First-principles data

LDA+U predicts that a neutral Np-on-Na antisite defect (site 2 of 3) in NpNa5O6 (C2/m, No. 12) (36-atom simulation cell) (remark: doubtful) has a calculated widest gap near the Fermi level of 1.091 eV.

PBEsol+D3(BJ) gives a Bi substitutional on Hg (next to 4 Te) in Zn5Hg2Se2Te5 (P1, No. 1) (site fraction 1/4) a calculated widest gap near the Fermi level of 0.605 eV and a calculated gap between filled and empty levels of 0.000 eV.